Task: estimate the r2SCAN result for monoclinic PdZnLa2O6 (P2_1/c).
Answer: root-mean-square displacement of La along one axis at 298 K 0.076 Å, root-mean-square displacement of Zn along one axis at 298 K 0.074 Å, root-mean-square displacement of Pd along one axis at 298 K 0.057 Å and root-mean-square displacement of O along one axis at 298 K 0.088 Å

Q: What does r2SCAN+SOC give for holes in Y2Hf2O5Se2 (I4/mmm)?
A: The (S²σ/τ)_max at T = 900 K subject to abs(S) ≥ 100 μV/K is 12 ×10¹⁰ W/(m K² s).

Task: estimate the r2SCAN+U result for orthorhombic VZnO3 (Pnma) (remark: without LO-TO splitting).
Answer: ω_max(Γ) 746 cm⁻¹

Task: estimate the r2SCAN result for Y2Ga6Al (P-3m1).
Answer: superconducting pairing gap 0.059 meV, London penetration depth λL 50 nm, superconducting coherence length 1900 nm, electronic heat capacity coefficient renormalised by electron-phonon coupling 8.2 mJ/(K² mol of formula units), DOS at EF summed over both spin channels 0.27 per eV per atom and ωp 4.7 eV